First-principles data

Sc6MgZnO2 (Fm-3m, #225)
functional: rMS-RPBEl
density of states within about 0.2 eV of the Fermi energy: 0.481 states/eV per atom